First-principles data

1. CaSnO2S (P4mm): r2SCAN meta-GGA m_pol (holes) 3.0 m_0
2. AgRhS2 (R-3m): r2SCAN meta-GGA m_pol (holes) 1.2 m_0
3. LaBiV2O8 (I-4m2): r2SCAN meta-GGA m_pol (holes) 7.7 m_0
4. CdSiAsP (I212121): r2SCAN meta-GGA m_pol (holes) 0.32 m_0